HSE06 predicts that W_Ga with added H near the a-Al$_{2}$O$_{3}$/a-InGaZnO$_{4}$ interface (in the amorphous InGaZnO$_{4}$, 2.4 Å away from interface 1) (remark: one site in one model; includes a wider rearrangement of the stack; not checked against measurements) has a binding energy (positive if bound) relative to interstitial H 4.7 Å into the amorphous InGaZnO4 (Fermi level at the VBM of amorphous InGaZnO4) of -0.27 eV, a binding energy (positive if bound) relative to interstitial H 4.7 Å into the amorphous InGaZnO4 (Fermi level at mid-gap of amorphous InGaZnO4) of -0.27 eV and a binding energy (positive if bound) relative to interstitial H 4.7 Å into the amorphous InGaZnO4 (Fermi level at the CBM of amorphous InGaZnO4) of -0.27 eV.